We ran r2SCAN on AlIr$_{4}$Y$_{2}$Si$_{3}$ (space group P-4m2) and found that its electrons per atom (filled shells, Si 3p) is 2.8 and its band centre from the Fermi level (filled shells, Si 3p) is -4.36 eV.